At the rev-vdW-DF2 level, HfTiSe2Te2 (space group P-3m1, trigonal) shows a formation energy from the elements of -0.94 eV per atom.

At the HSE06 level, BeAg2HfS4 (space group I-42m, tetragonal) (remark: doubtful: it includes the strain energy of another functional's geometry) shows a formation energy from the elements of -0.87 eV per atom.

According to mBEEF, Y2Pt4ZnGa3 (space group P-4m2, tetragonal) has a volume of 17.9 Å³ per atom.

According to r²SCAN+D3(BJ), BiSeBr (space group P3m1) has an optical transition energy (median) of 4.210 eV.